trigonal CsLaHg2Cd2 in P-3m1 was studied in a learned potential, where its height above the crystal of the lowest other structure that a search finds, as a learned potential alone relaxes both equals 0.0 meV per atom.